compound & case & method & remark & result \\
\hline
isolated slab with 8 metal-atom layers built from bulk P21/c ZrO₂ in the (1̄11) orientation & surface oxygen replaced by fluorine (2 F per O), 4 O exchanged per side per 44 Å² & r2SCAN+rVV10 & not checked against measurements & mean effective coordination number CN_eff for cation plane 1 from the top surface and its counterpart from the bottom surface 6.6; mean effective coordination number CN_eff for cation plane 2 from the top surface and its counterpart from the bottom surface 6.8; mean effective coordination number CN_eff for cation plane 3 from the top surface and its counterpart from the bottom surface 6.7; mean effective coordination number CN_eff for cation plane 4 from the top surface and its counterpart from the bottom surface 6.7 \\
slab model of the orthorhombic Pca21 HfO₂ (100) surface (free-standing, 6 cation layers) & polar axis along c, 2 HCl adsorbed on each surface per 25 Å² cell & r2SCAN+rVV10 & not checked against measurements & mean effective coordination number CN_eff for cation plane 1 from the top surface and its counterpart from the bottom surface 6.5; mean effective coordination number CN_eff for cation plane 2 from the top surface and its counterpart from the bottom surface 6.7; mean effective coordination number CN_eff for cation plane 3 from the top surface and its counterpart from the bottom surface 6.7 \\
isolated slab with 8 metal-atom layers built from bulk P42/nmc Hf₀.₅Zr₀.₅O₂ in the (100) orientation & indexed on a 3.6 × 3.6 × 5.2 Å cell, Hf and Zr in alternate planes, in-plane lattice relaxed, with areas as cut, bare & r2SCAN+rVV10 & not checked against measurements; the film left that phase as it relaxed, and what it became depends on the search & mean effective coordination number CN_eff for cation plane 1 from the top surface and its counterpart from the bottom surface 5.9; mean effective coordination number CN_eff for cation plane 2 from the top surface and its counterpart from the bottom surface 6.7; mean effective coordination number CN_eff for cation plane 3 from the top surface and its counterpart from the bottom surface 6.6; mean effective coordination number CN_eff for cation plane 4 from the top surface and its counterpart from the bottom surface 6.6 \\